Calculated properties

- Ti7O13 (space group P-1): rev-vdW-DF2 (remark: not checked against measurements; has imaginary modes; open d shells are described poorly without a U) formation energy -3.2 eV per atom [experimental value: formation enthalpy -6178 kJ/mol (298 K)]
- Ti-doped polar orthorhombic Hf₀.₅Zr₀.₅O₂ (Pca2₁) with Ti on 6.25% of cation sites, Hf₁₅Zr₁₅Ti₂O₆₄ SQS (one configuration), (111) film strained biaxially by +3%, collective polarization reversal, anions crossing the cation planes, Pbcm-mediated: DFT (LDA) (remark: not checked against measurements) switching barrier 168.5 meV per formula unit, energy of the reversed state relative to the start, with the dopants left in place 3.7 meV per formula unit, spontaneous polarization (half the charge switched along c) 75.4 μC/cm²
- CoAl (space group Pm-3m), free-standing 1.74 nm diameter [100] nanowire, 60 atoms per repeat, as Al30Co30: DFT-PBEsol (remark: this method missed its lab check on elements' work functions) work function 4.42 eV
- SiH3(NMe2) adsorbed on bare AlN(10-10), coverage 1.08 per nm², reacted: split into SiC2H8N (on Al and N) and H (on Al), 1 Si-H bond opened: r2SCAN+rVV10 (remark: not checked against measurements; other products may be lower) reactive adsorption energy from the gas (negative if exothermic) -4.01 eV
- the reaction CH3CHNHCH3* → CH3CNHCH3* + H* on Ni/Si-terminated NiSi(111): rev-vdW-DF2 (remark: the barrier may be too low, as DFT didn't follow the whole path) C-H distance in the transition state (breaking bond) 1.74 Å, magnitude of the transition state's imaginary frequency (rigid slab) 372 cm-1, net Bader charge on the adsorbate in the transition state -0.68 e, zero-point correction to the forward barrier -0.20 eV
- N-doped antipolar Pbca ZrO₂ (3.12% of anion sites) with charge-compensating vacancies on 1.56% of the O sites, no applied stress or strain, modeled with a Zr₃₂O₆₁N₂ cell: DFT (r2SCAN) (remark: not checked against measurements) shortest edge of the pseudocubic cell 5.052 Å, middle edge of the pseudocubic cell 5.118 Å, longest edge of the pseudocubic cell 5.266 Å
- pristine (001) facet of C54-type TiSi₂, C atom (bonded to 3 H and N; one of 3 alike) of intact adsorbed NMe3, coverage = 0.64/nm2: PBEsol ΔSCF on r2SCAN+rVV10 geometries (remark: not checked against measurements; the thin slab distorts; the surface is metastable, as it has a lower form) core-level C 1s binding-energy shift (relative to C bonded to 3 H and N in gaseous NMe3, after adding the adsorbate-free surface's work function) -1.23 eV
- bare Ir(111) slab, F atom (bonded to Ir of the surface; one of 3 alike) of reacted ClF3 (split into Cl (on Ir) and 3 × F (on Ir)), coverage = 0.98/nm2: PBEsol ΔSCF on r2SCAN+rVV10 geometries (remark: its lab check passed, but had no case like this; other products may be lower) core-level F 1s binding energy (from the Fermi level, calibrated to one measured line) 681.99 eV
- amorphous In-Ga-Zn-O (In:Ga:Zn = 1:1:4), In atom (neighbours O at 2.08, 2.10, 2.14, 2.18 and 2.41 Å; nearest metal Zn at 3.23 Å; 2.12 Å from the defect) at an O vacancy (charge +2; the missing O was bonded to 1 In, 1 Ga and 1 Zn; nearest metals Ga at 1.9 Å, In at 2.1 Å, Zn at 2.3 Å, Zn at 3.2 Å and Zn at 3.3 Å): LAK on r2SCAN geometries (remark: such values missed their lab check, which had only other elements; a learned potential made the glass; includes a lasting rearrangement of the glass) quadrupole coupling C_Q of ¹¹⁵In -185 MHz, field-gradient asymmetry η 0.66
- the reaction SiHBr3* → SiHBr2* + Br* on Si-terminated Mo3Si(110): harmonic transition-state theory on optB88-vdW//rev-vdW-DF2 (remark: the same calculation in rev-vdW-DF2 missed its lab check on barriers; it probably has a faster way to split; DFT didn't follow the whole path) log10 of the forward rate constant in s⁻¹ (200 °C) 12.5, log10 of the forward rate constant in s⁻¹ (300 °C) 12.5, log10 of the forward rate constant in s⁻¹ (400 °C) 12.5, log10 of the backward rate constant in s⁻¹ (300 °C, per site at unit coverages) 0.6, log10 of the reaction probability per collision from the gas (300 °C) 0.0
- Mo₃Al (space group Pm-3n), Cl on the Al site: DFT (r2SCAN) (remark: not checked against measurements) formation energy relative to that of Cl's most stable site (extreme Mo-rich limit, where a native defect costs no energy) 0.00 eV, formation energy relative to that of Cl's most stable site (extreme Al-rich limit, where a native defect costs no energy) 1.42 eV, formation energy relative to that of Cl's most stable site (chemical potentials midway between their two extremes) 0.04 eV
- (101) face of low cristobalite (SiO₂) bearing 4.9 F atoms per nm², etch step (*O)2SiF2 + CF2(g) → (*O)SiF2-CF2-*O (CF2 inserting into the Si-O back bond; once the site has reacted with 1 HF), simulation cell of 1.63 nm²: r2SCAN+rVV10 (remark: charges from the smooth valence density) total Bader charge of the atoms that came from the gas (at the transition state) -0.19 e, total Bader charge of the atoms that came from the gas (with the products adsorbed) -0.10 e